DFT results

Formula, Method, Interfacial energy per unit area (γ_int) [J m⁻²]
"TaSi2 contact on Si(111), with As segregated at the interface", r2SCAN meta-GGA, 1.70
Ta2B contact on Si(111), r2SCAN meta-GGA, 0.97
Mo2S3 contact on AlGaN2(10-10), r2SCAN meta-GGA, 1.73
CoSi2 contact on InP(001), r2SCAN meta-GGA, 1.47
MoNi3 on 4H-SiC(000-1), r2SCAN meta-GGA, 1.55
ZrB2 on Ga2AsP(001), r2SCAN meta-GGA, 1.37
HfAl3 contact on AlGaN2(0001), r2SCAN meta-GGA, 0.61
TiH2 contact on AlN(10-10), r2SCAN meta-GGA, 1.90
Hf2Si contact on Ga2AsSb(001), r2SCAN meta-GGA, 0.49
TiAl on N-terminated diamond(001), r2SCAN meta-GGA, 0.76
Mo3Ga contact on Si(001), r2SCAN meta-GGA, 1.40
Ta contact on N-terminated diamond(001), r2SCAN meta-GGA, 1.49
VCoSi contact on AlP(001), r2SCAN meta-GGA, 1.63
"Mo5Si3 contact on Si(111), with Ga segregated at the interface", r2SCAN meta-GGA, 1.31
Ti contact on AlGaSb2(001), r2SCAN meta-GGA, -0.03
IrGe contact on 3C-SiC(001), r2SCAN meta-GGA, 0.88
WIr contact on diamond(111), r2SCAN meta-GGA, 3.49
NiBi2 contact on InAlAs2(110), r2SCAN meta-GGA, 0.49
ScGa contact on Si(110), r2SCAN meta-GGA, -0.56
HfW2 contact on GaAs(001), r2SCAN meta-GGA, 0.46
La2Ni3 on β-Ga2O3(-201), r2SCAN meta-GGA, -3.64
"TiSi on Si(111), with segregated Y", r2SCAN meta-GGA, 0.77
OsB2 on Si(111), r2SCAN meta-GGA, 1.28
"Nb5Si3 contact on Si(001), with Cl segregated at the interface", r2SCAN meta-GGA, 1.30
Ru on H-terminated diamond(110), r2SCAN meta-GGA, 2.18
NiSi contact on c-BN(110), r2SCAN meta-GGA, 3.95
Ca on diamond(001), r2SCAN meta-GGA, 3.60
TiTe contact on 3C-SiC(110), r2SCAN meta-GGA, 1.85
HfOs contact on ZnO(0001), r2SCAN meta-GGA, -1.38
Zn contact on 6H-SiC(000-1), r2SCAN meta-GGA, 1.62
"CoSi contact on Si(111), with Se segregated at the interface", r2SCAN meta-GGA, 1.50
RhPb contact on 3C-SiC(001), r2SCAN meta-GGA, 0.99